{"compound": "wurtzite AlN", "space_group": "P63mc", "system": "C on N's site next to Mg on Al's site, charge +1, spin 1/2, about C1 symmetry, nucleus: Al with 3 N at 1.86 to 1.88 Å and 1 C at 1.93 Å, 1.93 Å from the atom with the most spin", "method": "DFT-HSE06", "remark": "this charge is never the stable one", "²⁷Al CQ [MHz]": 5.61, "EFG asymmetry parameter η": 0.25, "Voronoi spin population of the atom [electrons]": 0.006, "local s-channel spin population (PAW-sphere projection) [electrons]": -0.003, "spin-up minus spin-down p occupation in the atom's PAW sphere [electrons]": -0.004, "atomic d spin population ρd (PAW sphere) [electrons]": 0.004}
{"compound": "alpha-Al₂O₃", "space_group": "No. 167", "system": "complex of a C-for-O substitution and a Mg-for-Al substitution (C_{O}–Mg_{Al}), charge 0, spin 1/2, about C1 symmetry, nucleus: Al with 5 O at 1.79 to 2.06 Å and 1 C at 2.00 Å, 2.0 Å from the atom with the most spin", "method": "DD-PBE0 on HSE06 geometries", "remark": "the sign means little, as η is near 1", "²⁷Al CQ [MHz]": -6.68}